## normal-density amorphous SiO2 generated by bond switching, one CO molecule, bottleneck geometry for a single cell: centre to nearest atom of the empty glass 2.41 Å, ring composition 8 Si and 8 O, shortest guest–glass separation C···O 2.49 Å
transition-state theory on r²SCAN+rVV10 results
remark: not checked against measurements; the glass is a bond-switching model; uncertain by an order of magnitude or more; a real film may be far more permeable
log10 of the permeability in mol/(m s Pa) (that cell's, dilute gas, 25 °C): -27.2
log10 of the permeability in mol/(m s Pa) (that cell's, dilute gas, 200 °C): -22.9
log10 of the permeability in mol/(m s Pa) (that cell's, dilute gas, 400 °C): -20.7
log10 of the permeability in mol/(m s Pa) (that cell's, dilute gas, 900 °C): -18.4

## Mo(110) with 0.9×10¹⁴ cm⁻² Br adsorbed on the terrace, etch step *Mo + *Br → MoBr(g) (the Mo is an adatom, and takes Br from the terrace), 1.12 nm^2 surface supercell
transition-state theory on r²SCAN+rVV10 results
remark: not checked against measurements; a higher saddle may lie on the way; a lower path may exist; the products lie above the transition state
log10 of the rate constant of crossing the barrier in s⁻¹ (25 °C): 4.4
log10 of the rate constant of crossing the barrier in s⁻¹ (250 °C): 7.9
log10 of the rate constant of crossing the barrier in s⁻¹ (600 °C): 9.8

## Si–Si bond rupture in aqueous medium with OH⁻ as the etching species (silicon represented by the cluster SiH2(OH)–SiH2SiH3), associative pathway, 3 additional explicit waters, etchant concentration 1 mol/L
ωB97M-V/SMD//B3LYP-D4 results
remark: this method missed its lab check; in ωB97M-V/SMD it lies below a neighboring minimum, so is no barrier from that side
Gibbs energy of the second transition state relative to the separated reactants (Si-Si breaks, 25 °C): 9.3 kJ/mol

## gas-phase reaction W((CH3)3CN)2(N(CH3)2)2 → W((CH3)3CN)2(CH3NCH2) + HN(CH3)2
r²SCAN-D4//PBE0-D3(BJ) results
remark: the same calculation in ωB97M-V missed its lab check on main-group barriers; the saddle lies below the separated products
activation enthalpy at 298 K (one step): 174.4 kJ/mol

## splitting of a free SbOF molecule into neutral SbF and O fragments
PBE0-D3(BJ)//ωB97X-D3(BJ) results
remark: not checked against measurements
bond dissociation energy at 0 K: 4.50 eV

## one Zn atom replacing one Si atom 3.1 Å under the Si-terminated (011) face of PtSi, c > a > b cell setting
rev-vdW-DF2 results
remark: this method missed its lab check on pure metals
substitution energy (Zn taken from solid Zn, Si returned to solid Si): 0.01 eV
segregation energy (from the like site 5.1 Å deep, negative if this site is favored): 0.09 eV

## SiFI3(ads) → SiI3(ads) + F(ads) on NiSi(111) with mixed Ni/Si termination
rev-vdW-DF2 results
remark: not checked against measurements
reaction energy (each species adsorbed separately): -1.60 eV

## bixbyite In2O3 (Ia-3), C migration by the interstitial mechanism, path: the lowest for long-range travel, charge +4
r²SCAN results
remark: a rival form or path lies close; not checked against measurements
lowest principal value of the saddle's elastic dipole less the ground state's orientation average (positive if it expands the crystal): -9.3 eV
middle principal value of the saddle's elastic dipole less the ground state's orientation average (positive if it expands the crystal): 1.4 eV
highest principal value of the saddle's elastic dipole less the ground state's orientation average (positive if it expands the crystal): 4.2 eV

## baddeleyite-type hafnium oxide, vacancy–Si complex (V_O–Si_Hf), charge -1, spin 1/2, on the O site with 3 Hf at a mean 2.08 Å, about C1 symmetry, nucleus: Hf with 7 O at 2.03 to 2.25 Å, 3.41 Å from the atom with the most spin
PBEsol on HSE06 geometries results
net spin on the atom (in its Voronoi cell): 0.011 electrons

## (111)-oriented silicon in which every top surface atom carries one H atom, etch step (*Si)Si(OH)3 + H2O(g) → *SiH + Si(OH)4(g) (H2O breaking the last Si-Si back bond; once the site has reacted with 2 H2O), supercell cross-section 1.15 nm²
HSE06-D3(BJ)//r²SCAN+rVV10 with a ωB97M-V cluster correction results
remark: not checked against measurements
adsorption energy before reaction (negative if bound): -0.47 eV

## amorphous indium-gallium oxide (1:1 In:Ga), O atom (bonded to 1 In and 2 Ga; 3.03 Å from the defect) at an O vacancy holding two H (charge +2; as one H on metal and a hydroxyl; the missing O was bonded to 1 In and 2 Ga; nearest metals Ga at 1.6 Å, In at 2.1 Å, Ga at 2.7 Å, Ga at 3.0 Å and In at 3.2 Å)
LAK on r²SCAN geometries results
remark: such values missed their lab check; a learned potential made the glass; the sign means little, as η is near 1
quadrupole coupling C_Q of ¹⁷O: -3.17 MHz

## CuAl2 (copper dialuminide) (I4/mcm), P_i migration, along [001], the fastest diffusion direction
PBEsol + harmonic transition-state theory on rescaled r²SCAN geometries and vibrations results
remark: not checked against measurements; most of the impurity would be trapped at vacancies, so a measured diffusivity would be lower
log10 of the diffusivity in m²/s (100 °C): -11.6
log10 of the diffusivity in m²/s (400 °C): -9.5
log10 of the diffusivity in m²/s (800 °C): -8.5
activation energy of diffusion (Arrhenius slope at 400 °C): 0.36 eV
log10 of the diffusion prefactor D0 in m²/s (400 °C): -6.8

## Ir(C2H5)F5(ads) → Ir(C2H4)F5(ads) + H(ads) on IrAl(110) with mixed Al/Ir termination
harmonic transition-state theory on optB88-vdW//rev-vdW-DF2 results
remark: the same calculation in rev-vdW-DF2 missed its lab check on barriers; the path may rise further; only an estimate, as no saddle converged; further bonds break past the saddle
log10 of the forward rate constant in s⁻¹ (200 °C): 10.2
log10 of the forward rate constant in s⁻¹ (300 °C): 10.4
log10 of the forward rate constant in s⁻¹ (400 °C): 10.6
log10 of the backward rate constant in s⁻¹ (300 °C, per site at unit coverages): 4.9

## amorphous indium-gallium oxide (2:1 In:Ga), O atom (of a hydroxyl; neighbours Ga at 1.92 Å (which has 5 O), In at 2.11 Å (6 O); H at 0.967 Å; 0.97 Å from the defect) at interstitial H (charge -1; as a hydroxyl; nearest metals Ga at 2.4 Å, In at 2.6 Å, In at 2.6 Å, Ga at 2.8 Å and In at 2.9 Å)
HSE06 ΔSCF on r²SCAN geometries results
remark: a learned potential made the glass; metals trap two of the electrons, and in HSE06 such forms are almost never as stable as charge +1; without the cell's charged background, about 0.2 eV higher per unit of positive charge
core-level O 1s binding-energy shift (relative to its element's mean in the defect-free film): 1.67 eV

## the gas-phase ion-pair formation e⁻ + Al(EtCp)Me2 → Al(EtCp)Me⁺ + CH3⁻ + e⁻
PBE0-D3(BJ)//ωB97X-D3(BJ) results
remark: not checked against measurements
thermochemical threshold energy at 0 K: 8.14 eV

## the gas-phase abstraction SiH2(CH3)2 + OH → SiH(CH3)2 + H2O
transition-state theory with Eckart tunneling on ωB97M-V//ωB97X-D3(BJ) results
remark: overstated, as the saddle lies below the reactants
log10 of the reaction probability per collision (100 °C, high-pressure limit): -1.5
log10 of the reaction probability per collision (200 °C, high-pressure limit): -1.7
log10 of the reaction probability per collision (300 °C, high-pressure limit): -1.8
log10 of the reaction probability per collision (400 °C, high-pressure limit): -1.8

## a-InGaZnO (In:Ga:Zn = 10:1:1), Zn atom (bonded to 4 O at 1.89 to 2.06 Å), pristine, quenched model 3
HSE06 on r²SCAN geometries results
remark: such values missed their lab check; a learned potential made the glass
quadrupole coupling C_Q of ⁶⁷Zn: 22.4 MHz

## gas-phase reaction ZnH(SH) → Zn + H2S
ωB97M-V//PBE0-D3(BJ) in PySCF results
remark: not checked against measurements
reaction enthalpy at 298 K: 73.9 kJ/mol

## a-InGaZnO (In:Ga:Zn = 1:1:2), O atom (bonded to 2 In and 2 Zn; 2.62 Å from the defect) at an O vacancy holding one H (charge -1; as H on metal; the missing O was bonded to 2 Ga and 1 Zn; nearest metals Ga at 1.6 Å, Zn at 2.0 Å, In at 3.0 Å, Zn at 3.2 Å and Zn at 3.4 Å)
r²SCAN results
remark: not checked against measurements; a learned potential made the glass; it may ionize in a larger cell; metals trap two of the electrons, and in HSE06 such forms are almost never as stable as charge +1; includes a lasting rearrangement of the glass; without the cell's charged background, about 0.2 eV higher per unit of positive charge; with the core hole its sign may differ
initial-state O 1s binding-energy shift (relative to its element's mean in the defect-free film): 0.16 eV
initial-state O 1s binding-energy shift (relative to the same atom without the defect): 0.34 eV

## a 5-atom Pd cluster on Ru(0001), unreacted with the surface
r²SCAN+rVV10 results
remark: this method missed its lab check
energy of the heaped or upright form less the flat-lying form: 1.45 eV

## α-Al2O3 (R-3c), C on O's site next to interstitial H, charge -1, atom: Al with 5 O at 1.87 to 2.09 Å and 1 C at 1.88 Å, 1.9 Å from the defect
HSE06 ΔSCF on r²SCAN geometries results
remark: such values missed their lab check, which had only other elements
core-level Al 2p binding-energy shift (relative to the perfect crystal): -1.57 eV

## the reaction Al(CH2CHCH2)Cl2* → AlCl2* + CH2CHCH2* on Al/Co-terminated CoAl(110)
harmonic transition-state theory on rev-vdW-DF2 results
remark: this method missed its lab check on barriers; the saddle has no imaginary mode on a rigid slab
log10 of the forward rate constant in s⁻¹ (200 °C): 12.5
log10 of the forward rate constant in s⁻¹ (300 °C): 12.5
log10 of the forward rate constant in s⁻¹ (400 °C): 12.5
log10 of the backward rate constant in s⁻¹ (300 °C, per site at unit coverages): 11.0
log10 of the reaction probability per collision from the gas (300 °C): 0.0

## GaN (gallium nitride), As replacing N (As_N), atoms exchanged with reservoirs of the pure elements
r²SCAN with HSE06 band edges results
remark: not converged with the cell's size; not checked against measurements
formation energy with Fermi level in mid gap: 3.64 eV
most stable charge with Fermi level in mid gap: 0.00 e

## reaction Co(Me-amd)2* → Co(Me-amd)* + Me-amd* on Si-terminated CoSi2(111), Me-amd: N,N'-dimethylacetamidinate
r²SCAN+rVV10//rev-vdW-DF2 results
remark: the same calculation in rev-vdW-DF2 missed its lab check; may be bound too weakly, as this method favours another spin; no saddle, as the path falls straight to the products; the top lies below the separated reactants or products
energy of the proposed path's top above the adsorbed reactant: -0.01 eV
energy of the proposed path's top relative to the gas-phase reactant: -4.22 eV

## a-InGaZnO (In:Ga:Zn = 2:1:3), O atom (neighbours Zn at 1.89 Å (which has 5 O), Ga at 1.92 Å (4 O), Zn at 1.97 Å (4 O), In at 2.45 Å (6 O); 3.93 Å from the defect) at an O vacancy (charge +2; the missing O was bonded to 2 In, 1 Ga and 1 Zn; nearest metals In at 2.2 Å, Ga at 2.3 Å, In at 2.3 Å, Zn at 2.9 Å and Zn at 3.4 Å)
HSE06 ΔSCF on r²SCAN geometries results
remark: not checked against measurements; a learned potential made the glass; includes a lasting rearrangement of the glass; without the cell's charged background, about 0.2 eV higher per unit of positive charge
core-level O 1s binding-energy shift (relative to its element's mean in the defect-free film): 0.21 eV

## gaseous PtOBr, name: bromooxoplatinum
ωB97X-D3(BJ) results
remark: a ground state's spin is unsure
Pt-O distance: 1.718 Å
Pt-Br distance: 2.299 Å
Br-Pt-O angle: 143 degrees

## KHgAs (P63/mmc), r2SCAN structure
LAK + Boltzmann transport with a constant relaxation time results
remark: the same calculation in r2SCAN missed its lab check on Hall coefficients for a constant mean free path; without dispersion, so weakly bound layers or chains may lie too far apart; its Fermi surface is small, so slight doping could change this greatly; it has a gap, or nearly one, in some functional, so may be no metal; the mean Hall coefficient's sign depends on the scattering that is assumed; may not be converged; so anisotropic that a polycrystal's value can lie far from the mean
ordinary weak-field Hall coefficient at 295 K (negative if electron-like) (field along a): -392 ×10⁻¹⁰ m³/C
ordinary weak-field Hall coefficient at 295 K (negative if electron-like) (field along c): -1350 ×10⁻¹⁰ m³/C
ordinary weak-field Hall coefficient at 295 K (negative if electron-like) (averaged over directions): -712 ×10⁻¹⁰ m³/C

## amorphous gallium-zinc oxide (5:1 Ga:Zn), Ga atom (bonded to 5 O; 3.63 Å from the defect) at interstitial H (charge -1; as H on metal; nearest metals Zn at 1.7 Å, Ga at 1.7 Å, Zn at 3.1 Å, Ga at 3.2 Å and Zn at 3.2 Å)
r²SCAN results
remark: not checked against measurements; a learned potential made the glass; usually not the lowest form at this charge; includes a lasting rearrangement of the glass; without the cell's charged background, about 0.2 eV higher per unit of positive charge; with the core hole its sign may differ
initial-state Ga 1s binding-energy shift (relative to its element's mean in the defect-free film): -0.23 eV
initial-state Ga 1s binding-energy shift (relative to the same atom without the defect): -0.06 eV

## Cl substituting for Ti at the (113) twin boundary in C54 TiSi2, one solute atom per 0.72 nm², with a the shortest axis and c the longest
r²SCAN results
remark: not checked against measurements; a lower, rearranged form isn't counted; the fracture surfaces are metastable
Rice-Wang change in the work of separation per solute atom (negative if embrittling) (solute left where the cleavage finds it): -2.17 eV
change in the work of separation per area (solute left where the cleavage finds it): -0.49 J/m²
free-surface segregation energy from a substitutional site in bulk TiSi2 (negative if bound) (solute left where the cleavage finds it): -5.26 eV

## the aqueous equilibrium [Ru(NH3)2(H2O)4]²⁺ ⇌ [Ru(NH3)2(OH)(H2O)3]⁺ + H⁺
r²SCAN-D4/SMD//B3LYP-D4 with no outer waters and a literature proton hydration energy results
remark: the same calculation in ωB97M-V/SMD missed its lab check; the method's mean absolute error on like measurements is 4.0 log units
pKa at 25 °C: 10.8

## initially bare Ir(111), after adsorbing 11.8 S per nm², 0.76 nm² cell
r²SCAN+rVV10 results
remark: a rebuilt layer, which a real surface needn't reach
mean Bader charge (added S bonded to 3 Ir): -0.27 e
mean S-Ir bond length (added S bonded to 3 Ir): 2.321 Å

## decomposition of surface-bound RhF5 to surface-bound RhF4 and fluorine adatom on Rh(111)
r²SCAN+rVV10//rev-vdW-DF2 results
remark: the same calculation in rev-vdW-DF2 missed its lab check; the slab's lower magnetic state isn't used
activation barrier from the adsorbed reactant: 0.48 eV